Calculated properties

formula  space group  system  functional  shortest O-Rh interatomic distance [Å]
rhodium (Rh)  Fm-3m, No. 225  substitutional-interstitial Ru-O pair (Ru on the Rh site), 108-site cell, d_pair = 3.19 Å, 2 host neighbors in common, CN(O–Rh) = 4  r²SCAN  1.91